{"compound": "4H-SiC", "space_group": "P63mc", "system": "O on C's site next to Ti on Si's site, 4H polytype, charge -1, spin 1/2, on the hexagonal site of C and the quasi-cubic site of Si, about Cs symmetry, nucleus: Si with 3 C at 1.88 to 1.93 Å and 1 Ti at 2.61 Å, 2.61 Å from the atom with the most spin", "method": "r²SCAN on HSE06 geometries", "net spin on the atom (in its Voronoi cell) [electrons]": 0.007}
{"compound": "substitutional W on the Si site 0.5 Å below the Si/Ti-terminated C54-TiSi2(131) surface", "system": "lattice parameters a < b < c", "method": "rev-vdW-DF2", "remark": "this method missed its lab check on pure metals", "substitution energy (W taken from solid W, Si returned to solid Si) [eV]": 1.24, "segregation energy (from the like site 4.6 Å deep, negative if this site is favored) [eV]": -0.75}
{"compound": "the aqueous cleavage of the Si-N bond of Si(NH2)2F-N(SiH3)2 (a cluster model of silicon nitride) by H2PO4⁻", "system": "3 further explicit waters, etchant at 1 mol/L, associative path", "method": "ωB97M-V/SMD//B3LYP-D4", "remark": "this method missed its lab check", "Gibbs energy of the reactant complex relative to the separated reactants (25 °C) [kJ/mol]": 22.3, "Gibbs energy of the first transition state relative to the separated reactants (Si-O forms and H transfer, 25 °C) [kJ/mol]": 32.3, "Gibbs energy of the first intermediate relative to the separated reactants (adduct, 25 °C) [kJ/mol]": -13.5, "Gibbs energy of the second transition state relative to the separated reactants (H transfer, 25 °C) [kJ/mol]": 2.1, "Gibbs energy of the second intermediate relative to the separated reactants (adduct, 25 °C) [kJ/mol]": -16.7, "Gibbs energy of the third transition state relative to the separated reactants (Si-O forms and H transfer, 25 °C) [kJ/mol]": 0.4}
{"compound": "amorphous In-Ga oxide (In:Ga = 3:1)", "system": "In atom (bonded to 5 O; 2.68 Å from the defect) at interstitial H (charge +1; as a hydroxyl; nearest metals In at 2.7 Å, In at 2.7 Å, In at 2.8 Å, Ga at 3.1 Å and In at 3.5 Å)", "method": "HSE06 on r²SCAN geometries", "remark": "such values missed their lab check, which had only other elements; a learned potential made the glass", "quadrupole coupling C_Q of ¹¹⁵In [MHz]": 128}
{"compound": "cubic GaAs", "space_group": "#216", "system": "interstitial Li at the core of the 30° Shockley partial dislocation with Ga core atoms, Burgers vector 1/6⟨112⟩, line along ⟨110⟩, glide plane (111), core structure: glide set, with its core atoms paired along the line, one defect per 16.0 Å of line", "method": "r2SCAN meta-GGA", "remark": "this method missed its lab check in Si; includes the potential of a charged line, which depends on the cell", "binding energy to the dislocation (positive if they attract, charge +1) [eV]": 0.71}
{"compound": "zinc-blende ZnS(110) with one H2S per outermost Zn, two thirds intact and one third as SH + H", "system": "S atom (in C2H6S; bonded to H and C, and to Zn of the surface; donating an H bond to S) of reacted EtSH (bonded to the surface, from which H2S came loose), adsorbate coverage of 0.82 per nm²", "method": "PBEsol ΔSCF on r²SCAN+rVV10 geometries", "remark": "not checked against measurements; the surface is metastable, as it has a lower form; other products may be lower", "core-level S 2p3/2 binding-energy shift (relative to S bonded to H and C in gaseous EtSH) [eV]": -0.97}
{"compound": "α-cristobalite SiO2(101) terminated by 4.9 non-geminal single silanol groups per nm²", "system": "reaction O-H* + Co(acac)3 → O-Co(acac)2* + Hacac (first ligand exchange), 1.63 nm² supercell", "method": "rev-vdW-DF2//r²SCAN+rVV10", "remark": "not checked against measurements", "adsorption energy before reaction (negative if bound) [eV]": -1.22, "reaction energy (from the separated reactants to the separated products) [eV]": 0.46, "reaction energy (from the separated reactants to the adsorbed products, before desorption) [eV]": -0.91, "desorption energy of the gaseous product [eV]": 1.37}
{"compound": "monoclinic ZrO2", "space_group": "#14", "system": "complex formed by Sr incorporated on the Zr sublattice and a vacant O site, charge 0, on the O site with 3 Zr at 2.05 to 2.16 Å, atom: Sr with 7 O at 2.28 to 3.07 Å, part of the defect", "method": "HSE06 ΔSCF on r²SCAN geometries", "remark": "such values missed their lab check, which had only other elements", "core-level Sr 3d binding-energy shift (relative to Sr on Zr's site at charge -2) [eV]": 1.43}